Calculated properties

tricarbonyl(2,3-dimethylbutadiene)ruthenium adsorbed on bare Ru(0001), coverage 0.99 per nm², intact; vdW-DF2 (remark: at best metastable, as a reacted form is lower in r2SCAN+rVV10); length of the shortest adsorbate-to-surface C-Ru bond 2.06 Å